Calculations on a Ga atom (with a share of the trapped electrons; neighbours O at 1.87, 1.92 and 1.93 Å; nearest metal Zn at 2.34 Å; 3.14 Å from the defect) at interstitial H (charge -1; as a hydroxyl; nearest metals In at 2.5 Å, Ga at 2.6 Å, In at 2.8 Å, In at 2.8 Å and Zn at 2.9 Å) in InGaZnO4 (amorphous, low density, 5.53 g/cm³) with LAK ΔSCF on r²SCAN geometries (remark: not checked against measurements; a learned potential made the glass; it may ionize in a larger cell; metals trap two of the electrons, and in HSE06 such forms are almost never as stable as charge +1; without the cell's charged background, about 0.2 eV higher per unit of positive charge) yield a Ga 2p XPS binding energy shift vs. the mean over Ga atoms in the defect-free film of -0.80 eV.